Calculated properties

According to r²SCAN on r²SCAN+rVV10 geometries, an O atom (bonded to H, and to 3 Co of the surface) of intact adsorbed OH on clean Co(0001) surface (coverage = 1.19/nm2) has a ground-state QTAIM charge of O of -1.27 e, a QTAIM charge of O in the presence of the core hole, including the hole's charge of -0.87 e and a Bader electrons gained by the adsorbate upon core-hole creation (overestimates the charge transfer) of 0.45.
According to PBEsol ΔSCF on r²SCAN+rVV10 geometries, an O atom (in CH5O3Si; bonded to O and Si) of the adsorbed product of the step O-SiH2Me* + O3 → O-SiHMe(OOOH)* (earlier: SiH3Me binds at O-H and loses H as H2) on silanol-terminated SiO₂ (α-cristobalite, (101) face) with 4.9 single ≡Si–OH sites per nm² (coverage = 0.61/nm2) (remark: its lab check passed, but had no case like this; the product may have lower forms) has an O 1s binding energy (referenced to the vacuum level of the adsorbate-free surface, calibrated to one measured line) of 538.59 eV and an EB(O 1s) − EB(substrate O 1s) of 0.65 eV.
According to PBEsol on r²SCAN geometries, Ge(N) in Ta₅N₆ in #193 (remark: not checked against measurements) has a heat of solution of germanium (references: bulk Ge, N₂) of 5.08 eV.
According to HSE06, Ruᵢ in GaAs (net magnetization 0 μB (q = +2), 1 μB (q = +1)) (remark: such values missed their lab check) has an E(q = +2, Req of q = +1) − E(q = +2, Req of q = +2) of 0.20 eV, an electron–phonon coupling strength (Huang–Rhys factor) in charge state +2, from the geometry of charge state +1 of 14, an effective phonon energy ħΩ in charge state +2, along the +2/+1 configuration coordinate of 13 meV, an E(q = +1, Req of q = +2) − E(q = +1, Req of q = +1) of 0.18 eV, an electron–phonon coupling strength (Huang–Rhys factor) in charge state +1, from the geometry of charge state +2 of 14 and an effective phonon energy ħΩ in charge state +1, along the +2/+1 configuration coordinate of 12 meV.
At the r2SCAN level, a freestanding (100) thin film (t = 3.15 nm) of AlOs in #221 (21-layer slab, Al-terminated on both sides) (remark: not checked against measurements) shows an energy per atom relative to the bulk crystal at 0 K (excess atoms referenced to Al metal) of 0.048 eV/atom and an E_excess/A_nominal at 0 K (surplus atoms vs. metallic Al) of 0.89 J/m2.
According to r²SCAN with HSE06 band edges, Rh(Ge) in rutile GeO₂ in #136 has a max. stable charge state q of 1 e and a lowest charge state that is stable of -1 e.
According to LC-ωPBE-D3(BJ)/SMD//B3LYP-D4, neutral Ge–Si bond hydrolysis in Ge(SiH₃)(OH)₂–SiH₃ (SiGe cluster model) in water (6 additional explicit water molecules, pure water, direct pathway without an adduct) (remark: this method missed its lab check; in ωB97M-V/SMD it lies below a neighboring minimum, so is no barrier from that side) has a G_rel of the 2nd TS (2 H transfers, T = 25 °C, zero at isolated reactants) of 147.3 kJ mol⁻¹.
According to rev-vdW-DF2, an ordered monolayer of the phosphonic acid C4H11O3P (R-PO(OH)2 → RPO3H* + H*, R = butyl, H* on a surface anion) on unmodified HfO₂(001) in the monoclinic phase (3.79 molecules/nm², 1 per cell) (remark: this kind of calculation missed its lab check; such tilts were far too large; includes a rearrangement of the surface) has an inclination of the molecular tails to the surface normal of 38 deg.
According to r²SCAN+rVV10, the band of the rock of CH3 bonded to C (mixed with the rock of CH2 bonded to C and N; the lower in wavenumber of 2 such; one mode per cell) at the reacting site before the step N-Hf(NH2)(NEtMe)2* + NH3 → N-Hf(NH2)2(NEtMe)* + HNEtMe (earlier: Hf(NEtMe)4 binds at N-H and loses NEtMe as HNEtMe, then NH3 replaces the grafted group's NEtMe with NH2, releasing HNEtMe) on β-Si₃N₄(0001) with 6.0 NH₂/nm² and 6.0 NH/nm² (supercell cross-section 1.5 nm²) has a weight of the assigned motion in the band of 46 %.
At the ωB97M-V/C-PCM//B3LYP-D4 level, the aqueous oxidation of the Ge-Si bond of GeH2(OH)-SiH3 (a cluster model of SiGe) by H2SO5 (3 further explicit waters, etchant at 1 mol/L, its parts already together, multistep oxidation) (remark: this method missed its lab check) shows a ΔG of the reactant complex vs. separated reactants (25 °C) of 5.3 kJ mol⁻¹, a free energy of the intermediate before bond cleavage with respect to the isolated reactants at 25 °C of 74.7 kJ mol⁻¹, a Gibbs energy of the second transition state relative to the separated reactants (Ge-O forms, Ge-Si breaks, O-O breaks and H transfer, 25 °C) of 82.5 kJ/mol and a relative Gibbs energy of the post-reaction complex (25 °C, separated reactants as zero) of -444.9 kJ mol⁻¹.
At the r²SCAN ΔSCF level, a Zn atom (neighbours O at 1.85, 1.92 and 1.94 Å; nearest metal Ga at 2.90 Å; 2.46 Å from the defect) at an O vacancy (charge +2; the missing O was bonded to 3 In and 1 Zn; nearest metals In at 2.3 Å, In at 2.3 Å, Zn at 2.5 Å, In at 2.5 Å and Ga at 3.4 Å) in amorphous phase of In-Ga-Zn-O with 3:2:1 cation stoichiometry (remark: not checked against measurements; a learned potential made the glass; includes a lasting rearrangement of the glass; without the cell's charged background, about 0.2 eV higher per unit of positive charge) shows a Zn 2p chemical shift in binding energy, referenced to the average of all Zn sites in the defect-free film of 0.69 eV.
According to rev-vdW-DF2//r²SCAN+rVV10, the reaction SiHCl2* → SiHCl* + Cl* (decomposition of an adsorbed fragment; the group's Cl moves to a surface Ge atom that is three or more bonds from its site, and its Si atom bonds to a surface Ge atom that is two bonds from its site) at the two atoms of one dimer (Ge-SiHCl2 and Ge-H) on otherwise unpassivated Ge(001)-(2×1) (periodic surface cell, 2.56 nm²) (remark: not checked against measurements; the reference surface relaxed to a lower form) has a reaction energy to the product at the most stable site found of 0.11 eV.
At the rev-vdW-DF2 with HSE06 band edges level, Zn(Al) in Al₄Sb₃As in #215 (atomically ordered alloy, each species in equilibrium with its pure elemental phase) (remark: not checked against measurements) shows a formation energy for EF in the middle of the band gap of 0.51 eV and a stable charge state q at midgap EF of -1 e.
According to HSE06 on r²SCAN geometries, an In atom (bonded to 6 O at 2.09 to 2.42 Å) in indium gallium oxide (amorphous, 2 In per 1 Ga) (quenched structure 8, no defects) (remark: such values missed their lab check, which had only other elements; a learned potential made the glass) has a ¹¹⁵In NMR quadrupolar coupling parameter C_Q of -248 MHz.
According to r²SCAN+rVV10, W(CO)₆ adsorbed on the clean Cu(100) surface (coverage 0.99 per nm², reacted: split into WC5O5 (on Cu) and CO (on Cu), 1 W-C bond opened) (remark: this method missed its lab check; other products may be lower) has a reactive adsorption energy from the gas (negative if exothermic) of -2.53 eV.
According to r²SCAN+rVV10//rev-vdW-DF2, the reaction SiH(CH3)3* → Si(CH3)3* + H* on Ir(111) precovered with 1.9 hfac per nm² (1.61 nm² cell, hfac: hexafluoroacetylacetonate) (remark: the same calculation in rev-vdW-DF2 missed its lab check on clean surfaces' barriers; the top lies below the separated reactants or products) has a forward activation barrier from the adsorbed reactant of -0.03 eV.